Computed values

compound  symmetry  functional  result
CsCrP2Se4S3  C2  r²SCAN+rVV10  average spin moment per Cr atom including induced moments 3 μB
monoclinic SrZnCo₂F₈ (strontium zinc cobalt fluoride)  #10  r²SCAN+U  average spin moment per Co atom including induced moments 3 μB
cubic perovskite KMnF3  Pm-3m  r²SCAN+U  average spin moment per Mn atom including induced moments 5 μB
CoMoSeO6  P21212  r²SCAN+U+rVV10  average spin moment per Co atom including induced moments 3 μB
Na2CoGeO4  Pmn21  r²SCAN+U  average spin moment per Co atom including induced moments 3 μB
monoclinic Sr₂CoUO₆ (strontium cobalt uranium oxide)  #14  r²SCAN+U  average spin moment per Co atom including induced moments 3 μB
orthorhombic La₂FeSbO₇  #74  r2SCAN  average spin moment per Fe atom including induced moments 4.88 μB
orthorhombic RbGdSiS₄  #62  r²SCAN+rVV10  average spin moment per Gd atom including induced moments 7 μB
monoclinic Fr₂MnBr₄ (francium manganese bromide)  #11  r²SCAN+U+rVV10  average spin moment per Mn atom including induced moments 5 μB
rhombohedral cesium hexafluoroosmate(V)  #166  r2SCAN  average spin moment per Os atom including induced moments 3 μB
monoclinic RbKCoBr₄ (rubidium potassium cobalt bromide)  #11  r²SCAN+U+rVV10  average spin moment per Co atom including induced moments 3 μB
tetragonal MnRhSnO₆ (manganese rhodium tin oxide)  #102  r2SCAN  average spin moment per Mn atom including induced moments 2.89 μB; average spin moment per Rh atom including induced moments 0.90 μB
monoclinic Gd₂NiPtO₆ (gadolinium nickel platinum oxide)  #14  r²SCAN+U  average spin moment per Gd atom including induced moments 7 μB; average spin moment per Ni atom including induced moments 2 μB
monoclinic NH₅VSe₂O₇  #11  r²SCAN+U  average spin moment per V atom including induced moments 1 μB
triclinic HgRuF₆ (mercury ruthenium fluoride)  #2  r2SCAN  average spin moment per Ru atom including induced moments 2 μB
triclinic Ag₂MnAuCl₆ (silver manganese gold chloride)  #1  r2SCAN  average spin moment per Mn atom including induced moments 4 μB